Ba3Hf2TiO9 [P-3m1], holes by r2SCAN with spin–orbit coupling → Seebeck coefficient at 900 K (doping 1e+18 per cm³) 854 μV/K, Seebeck coefficient at 900 K (doping 1e+19 per cm³) 656 μV/K, Seebeck coefficient at 900 K (doping 1e+20 per cm³) 458 μV/K, Seebeck coefficient at 900 K (doping 1e+21 per cm³) 260 μV/K
YCu3S3 [P-31m], free carriers (electrons) by r2SCAN with spin–orbit coupling → Seebeck coefficient at 900 K (doping 1e+18 per cm³) -767 μV/K, Seebeck coefficient at 900 K (doping 1e+19 per cm³) -570 μV/K, Seebeck coefficient at 900 K (doping 1e+20 per cm³) -373 μV/K, Seebeck coefficient at 900 K (doping 1e+21 per cm³) -186 μV/K
barium carbonate [R3m], free carriers (electrons) by r2SCAN with spin–orbit coupling → Seebeck coefficient at 900 K (doping 1e+18 per cm³) -708 μV/K, Seebeck coefficient at 900 K (doping 1e+19 per cm³) -510 μV/K, Seebeck coefficient at 900 K (doping 1e+20 per cm³) -315 μV/K, Seebeck coefficient at 900 K (doping 1e+21 per cm³) -147 μV/K
orthorhombic osmium diboride [Pmmn], free carriers (electrons) by r2SCAN with spin–orbit coupling (remark: The undoped crystal's own electrons and holes change the coefficient by 10 μV/K or more up to 10²¹ per cm³ at 300 K, up to 10²¹ at 600 K and up to 10²¹ at 900 K, and the second set's often at heavier doping and lower temperature too. Those values hang on the overlap, and on giving electrons and holes the same relaxation time. r2SCAN can close a real gap. HSE06 gives these bands no gap) → Seebeck coefficient at 900 K (doping 1e+18 per cm³) -6 μV/K, Seebeck coefficient at 900 K (doping 1e+19 per cm³) -6 μV/K, Seebeck coefficient at 900 K (doping 1e+20 per cm³) -6 μV/K, Seebeck coefficient at 900 K (doping 1e+21 per cm³) -7 μV/K
Lu3AlO6 [R-3], free carriers (electrons) by r2SCAN with spin–orbit coupling → Seebeck coefficient at 900 K (doping 1e+18 per cm³) -524 μV/K, Seebeck coefficient at 900 K (doping 1e+19 per cm³) -328 μV/K, Seebeck coefficient at 900 K (doping 1e+20 per cm³) -153 μV/K, Seebeck coefficient at 900 K (doping 1e+21 per cm³) -86 μV/K
Zn3Se2S [Cc], hole carriers by r2SCAN with spin–orbit coupling → Seebeck coefficient at 900 K (doping 1e+18 per cm³) 694 μV/K, Seebeck coefficient at 900 K (doping 1e+19 per cm³) 496 μV/K, Seebeck coefficient at 900 K (doping 1e+20 per cm³) 304 μV/K, Seebeck coefficient at 900 K (doping 1e+21 per cm³) 140 μV/K
paraelectric lithium metaniobate [R-3c], hole carriers by HSE06 with spin–orbit coupling → Seebeck coefficient at 900 K (doping 1e+18 per cm³) 899 μV/K, Seebeck coefficient at 900 K (doping 1e+19 per cm³) 701 μV/K, Seebeck coefficient at 900 K (doping 1e+20 per cm³) 503 μV/K, Seebeck coefficient at 900 K (doping 1e+21 per cm³) 308 μV/K
In3HfF7 [Cm], hole carriers by HSE06 with spin–orbit coupling → Seebeck coefficient at 900 K (doping 1e+18 per cm³) 739 μV/K, Seebeck coefficient at 900 K (doping 1e+19 per cm³) 540 μV/K, Seebeck coefficient at 900 K (doping 1e+20 per cm³) 342 μV/K, Seebeck coefficient at 900 K (doping 1e+21 per cm³) 144 μV/K
KHTeOF4 [P21], electrons by HSE06 with spin–orbit coupling → Seebeck coefficient at 900 K (doping 1e+18 per cm³) -710 μV/K, Seebeck coefficient at 900 K (doping 1e+19 per cm³) -511 μV/K, Seebeck coefficient at 900 K (doping 1e+20 per cm³) -315 μV/K, Seebeck coefficient at 900 K (doping 1e+21 per cm³) -134 μV/K
BaAs2 [Pc], hole carriers by r2SCAN with spin–orbit coupling (remark: The undoped crystal's own electrons and holes change the coefficient by 10 μV/K or more up to 10¹⁹ per cm³ at 600 K and up to 10²⁰ at 900 K, and the second set's often at heavier doping and lower temperature too. Those values, of which some even have their sign reversed, hang on the gap, and on giving electrons and holes the same relaxation time. r2SCAN usually makes a gap too narrow. HSE06 gives these bands a gap of 0.82 eV) → Seebeck coefficient at 900 K (doping 1e+18 per cm³) -121 μV/K, Seebeck coefficient at 900 K (doping 1e+19 per cm³) 27 μV/K, Seebeck coefficient at 900 K (doping 1e+20 per cm³) 340 μV/K, Seebeck coefficient at 900 K (doping 1e+21 per cm³) 171 μV/K
La2Be2GeO7 [P-421m], holes by r2SCAN with spin–orbit coupling → Seebeck coefficient at 900 K (doping 1e+18 per cm³) 754 μV/K, Seebeck coefficient at 900 K (doping 1e+19 per cm³) 556 μV/K, Seebeck coefficient at 900 K (doping 1e+20 per cm³) 358 μV/K, Seebeck coefficient at 900 K (doping 1e+21 per cm³) 169 μV/K
rosenhahnite (Ca3Si3O8(OH)2), free carriers (electrons) by HSE06 with spin–orbit coupling → Seebeck coefficient at 900 K (doping 1e+18 per cm³) -541 μV/K, Seebeck coefficient at 900 K (doping 1e+19 per cm³) -344 μV/K, Seebeck coefficient at 900 K (doping 1e+20 per cm³) -161 μV/K